Computed values

With RPBE on r2SCAN+rVV10 geometries, we obtain for one Y atom on free-standing monolayer 1H-WS2 with a vacancy of one W and all its six S neighbours (remark: the same calculation in r2SCAN+rVV10 missed its lab check; the empty opening is metastable) a maximum binding energy over all sites, relative to the free atom (positive = bound) of 7.42 eV, a ΔETS for atom permeation, referenced to the gas-phase atom of -6.90 eV, an energy relative to an adatom on the pristine sheet at its deepest site of -6.19 eV and a transition-state energy for passing through the sheet, relative to an adatom on the pristine sheet of -5.67 eV. Calculations on [Fe(C3H2O4)(OH)(H2O)3] in aqueous solution (octahedral, sextet, ligand bound by 2 carboxyl O; ligand, in any protonation state: malonate) with B3LYP-D4/C-PCM with no outer waters yield a r(O–H) for the most positive H of 0.972 Å, a zero-point energy (ZPE) of 368.3 kJ mol⁻¹ and a coordination number of Fe of 6. Calculations on gaseous Ir(NH2NH)F5 with ωB97X-D3(BJ) (remark: spin-contaminated) yield a permanent electric dipole moment (μ) of 10.39 D. Calculations on an O atom (bonded to 3 In and 1 Ga; 2.79 Å from the defect) at interstitial H (charge -1; as H on metal; nearest metals In at 1.8 Å, In at 1.9 Å, Ga at 2.8 Å, Ga at 3.0 Å and Ga at 3.7 Å) in amorphous In-Ga oxide (In:Ga = 3:1) with HSE06 on r2SCAN geometries (remark: such values missed their lab check; a learned potential made the glass; usually not the lowest form at this charge) yield a nuclear quadrupole coupling constant C_Q of ¹⁷O of 2.17 MHz. Calculations on interstitial H in amorphous In-Ga-Zn oxide (In:Ga:Zn = 4:1:1) (charge +1, as a hydroxyl whose O is bonded to In at 2.12 Å, In at 2.20 Å, In at 2.38 Å, with the next O 1.95 Å from H) with r²SCAN (remark: a learned potential made the glass; this method's wavenumbers just missed their lab check) yield a harmonic O-H stretching frequency of 3368 cm-1, a d(O–H) of 0.984 Å and a Bader charge of H of 0.62 e. With rev-vdW-DF2//r2SCAN+rVV10, we obtain for the reaction Cl* + H* → HCl(g) (recombinative desorption) at the two atoms of one dimer (Si-Cl and Si-H) on otherwise clean Si0.75Ge0.25(001)-2×1, strained to the lattice of Si (−1.0%) (2.36 nm² cell) (remark: r2SCAN+rVV10 missed its lab check on barriers; a lower path may exist; no saddle was found; one random arrangement of the alloy) an activation energy of 2.58 eV. Calculations on a Zn atom (bonded to 5 O; 2.59 Å from the defect) at an O vacancy holding one H (charge -1; as H on metal; the missing O was bonded to 3 In and 1 Zn; nearest metals In at 1.9 Å, In at 2.2 Å, In at 2.2 Å, In at 2.4 Å and Zn at 2.9 Å) in amorphous InGaZnO_x (In/Ga/Zn molar ratio 4/2/3) with r²SCAN (remark: such values missed their lab check; a learned potential made the glass; it may ionize in a larger cell; metals trap two of the electrons, and in HSE06 such forms are almost never as stable as charge +1) yield a ⁶⁷Zn quadrupole coupling constant (C_Q) of 14.1 MHz and a quadrupole asymmetry parameter η of 0.68. With a mean-field microkinetic model on optB88-vdW//rev-vdW-DF2 (worse than guessing on published processes), we obtain for thermal ALD of Ru on Ru(0001) from Ru(CH2CHCHCH2)(PhEt), then H2 (doses: 10 Pa for 2 s then 100 Pa for 10 s, with 5 s purges, PhEt: ethylbenzene) (remark: this model missed its lab check; the precursor already loosens a ligand as it lands; the model has no sink for the precursor's carbon, so any that stays limits growth; no growth of Ru, with solid C favoured; that may be false, as this functional puts deposition too far uphill; not yet steady) a net growth per cycle of ruthenium at a deposition temperature of 100 °C of 0.0095 atoms/nm². With HSE06 on r2SCAN geometries, we obtain for a Zn atom (bonded to 4 O and 1 H; to 5 O without the defect; 2.06 Å from the defect) at an O vacancy holding one H (charge +1; as H on metal; the missing O was bonded to 2 In and 2 Zn; nearest metals Zn at 2.0 Å, Zn at 2.1 Å, In at 2.1 Å, In at 2.4 Å and Zn at 3.4 Å) in amorphous indium zinc oxide with an atomic In:Zn ratio of 1:2 (remark: such values missed their lab check; a learned potential made the glass) a ⁶⁷Zn quadrupole coupling constant (C_Q) of 24.8 MHz. With binary-encounter-Bethe (BEB) theory on Hartree-Fock orbitals with an ωB97M-V threshold, we obtain for gaseous CF3CF2CHF2 (name: 1,1,1,2,2,3,3-heptafluoropropane) (remark: not checked against measurements; its ionization threshold is unsure) a σ_ion (total, electron impact, 200 eV) of 10.0 Å², a σ_ion (total, electron impact, 500 eV) of 6.81 Å² and a σ_ion (total, electron impact, 1000 eV) of 4.40 Å². With r²SCAN, we obtain for diffusion of the Al vacancy in bulk IrAl (remark: this method missed its lab check) a migration energy of 2.51 eV. Calculations on gaseous HfCp2(OMe) (name: bis(cyclopentadienyl)(methoxo)hafnium) with binary-encounter-Bethe (BEB) theory on Hartree-Fock orbitals with an ωB97M-V threshold (remark: not checked against measurements; Hartree-Fock's electronic state may differ from DFT's) yield a σ_ion (total, electron impact, 8 eV) of 0.767 Å², a σ_ion (total, electron impact, 10 eV) of 1.88 Å², a σ_ion (total, electron impact, 12 eV) of 3.72 Å², a σ_ion (total, electron impact, 15 eV) of 6.56 Å², a σ_ion (total, electron impact, 20 eV) of 12.6 Å² and a σ_ion (total, electron impact, 30 eV) of 21.6 Å². With r²SCAN, we obtain for a F_O center in ferroelectric LN a number of unpaired electrons in the +1 charge state of 0.0 and a number of unpaired electrons in the 0 charge state of 1. With GGA-PBEsol, we obtain for the band of the antisymmetric N-H stretch of NH2 bonded to Si (one mode per cell) at the reacting site before the step N-HfCl3* + NH3 → N-HfCl2(NH2)* + HCl (earlier: HfCl4 binds at N-H and loses Cl as HCl) on β-Si3N4(0001) covered with NH2 (6.0 nm⁻²) and NH (6.0 nm⁻²) (supercell cross-section 1.5 nm²) (remark: not checked against measurements; rough, from few k-points) an IR band intensity per simulation cell (sum over both field directions parallel to the surface) of 31 km/mol. With LDA, we obtain for wurtzite AlN with Mg on 25% of the cation sites and Hf on 25% of the cation sites (stress-free, one quasi-random Al24Mg12Hf12N48 cell, uniform polarization reversal through the layered hexagonal structure) (remark: not checked against measurements) an activation barrier for ferroelectric switching of 14.6 meV per formula unit, a total energy change on polarization reversal with the dopant configuration frozen of -5.5 meV per formula unit and a c-axis spontaneous polarization, half the polarization change on switching of 96.8 μC cm⁻². Calculations on FeSi-type ZrSb (at the r2SCAN equilibrium geometry) with GGA-PBEsol yield a resistivity–mean free path product, constant-λ approximation of 19.0 ×10⁻¹⁶ Ω m². Calculations on electron ionization of gaseous NH2OH with neutral loss of NH2 to leave OH⁺ and 2 free electrons (parent molecule: hydroxylamine) with r2SCAN-D4//ωB97X-D3(BJ) yield a thermochemical threshold at 0 K of 15.43 eV. With GGA-PBEsol, we obtain for wurtzite GaN alloyed with Sc at 41.7% of the cation sites ((0001) film, biaxial strain ε = 0%, one Ga28Sc20N48 quasirandom cell, lowest-lying unconstrained +P to −P path found, 48 f.u.) (remark: not checked against measurements) an activation barrier for ferroelectric switching of 69.5 meV per formula unit. Calculations on beta-Ga2O3 (C2/m) containing 3.2×10²¹ scandium atoms per cubic centimeter in place of 8.33% of its gallium atoms (neutral dopant in a periodic supercell, site coordinated by 6 O, undoped r2SCAN lattice parameters, without SOC) with HSE06 on r2SCAN geometries (remark: not checked against measurements) yield a M_rms·V_cell for dopant scattering of electrons (q = 0.87 Å⁻¹, states 1.74 eV from Ec) of 24 eV Å³. With transition-state theory on optB88-vdW//r2SCAN+rVV10, we obtain for isopropanol adsorbed on a-SiO2 (4.1 OH/nm²) (simulation cell cross-section 1.45 nm²) (remark: not checked against measurements; one patch of a glass that a learned potential made; the slab has a lower form) an Arrhenius activation energy for molecular desorption (250 °C) of 1.12 eV, a log10 k_des (k_des in s⁻¹) for desorption of the intact molecule at 150 °C of 3.9, a log10 k_des (k_des in s⁻¹) for desorption of the intact molecule at 250 °C of 6.5, a log10 k_des (k_des in s⁻¹) for desorption of the intact molecule at 350 °C of 8.2 and a log10 k_des (k_des in s⁻¹) for desorption of the intact molecule at 450 °C of 9.4. Calculations on the wet-chemical oxidation of the Ge-Ge bond in a Ge(GeH3)2F-GeH3 cluster representing germanium by aqueous PAA (peracetic acid) (extra explicit H2O: 3, etchant: 1 mol/L, mechanism: one-step oxidation) with ωB97M-V/C-PCM//B3LYP-D4 (remark: this method missed its lab check; the change with temperature is unreliable; probably too high, as this functional overestimates saddles with a long O-O bond; ωB97M-V's barriers for Ge and SiGe are far above those from measured etch rates) yield a log10(k_Eyring/s⁻¹) per bond at 80 °C with 1 mol/L etchant of -9.9. With r2SCAN+rVV10, we obtain for a freestanding (110)-oriented monoclinic Hf0.5Zr0.5O2 (P21/c) thin film with a thickness of 8 cation layers (alternating Hf/Zr layers, 2 substitution(s) of 2 F for one O per 38 Å² cell on each side) (remark: not checked against measurements) a σ_surf along the 5.27 Å cell vector (tension-positive convention) of -0.06 N/m, a surface stress component perpendicular to the 5.27 Å axis (positive in tension) of -0.51 N/m and a surface shear stress magnitude along the 5.27 Å cell vector of 0.10 N/m. With RPBE, we obtain for hydrogen impurity at the CSL Σ3 (112)[1-10] symmetric tilt boundary in face-centred cubic rhodium (solute concentration at the boundary of 1 atom/0.71 nm²) (remark: the same calculation in r2SCAN missed its lab check) an E_seg,min (from a bulk Rh interstitial site, negative if bound) of -0.22 eV. With r2SCAN-D4//ωB97X-D3(BJ), we obtain for the gas-phase ion-pair formation e⁻ + Si(nPr)Cl → Si(nPr)⁺ + Cl⁻ + e⁻ (remark: not checked against measurements) a thermochemical threshold at 0 K of 7.63 eV.